[HSE06-D3(BJ)//r2SCAN+rVV10] otherwise clean Si(001)-2×1, reaction AsHC(CH3)3* → AsH* + H* + CH2C(CH3)2(g) (β-hydride elimination; the group's β H atom goes to a surface Si atom that is two bonds from its site) at the two atoms of one dimer (Si-AsHC(CH3)3 and Si-H), 2.36 nm² cell (remark: not checked against measurements; a bare dimer is flat rather than buckled in some state): reaction energy including product desorption = 1.35 eV, surface reaction energy excluding product desorption = 1.01 eV, E_des of the gaseous product = 0.34 eV
[optB88-vdW//rev-vdW-DF2] reaction Ru(EtCp)2* → Ru(EtCp)* + (EtCp)* on Ru(10-15) (remark: this method puts whole depositions too far uphill): reaction energy for separately adsorbed reactants and products = -2.44 eV
[RPBE//rev-vdW-DF2] AlH3F(ads) → AlH2F(ads) + H(ads) on RhAl(110) with mixed Al/Rh termination (remark: this method puts whole depositions too far uphill): reaction energy for separately adsorbed reactants and products = -0.40 eV
[RPBE//rev-vdW-DF2] reaction AlCpCl* → Al(Cp)* + Cl* on Al-terminated θ-CuAl2(001) (remark: this method puts whole depositions too far uphill): reaction energy for separately adsorbed reactants and products = -0.02 eV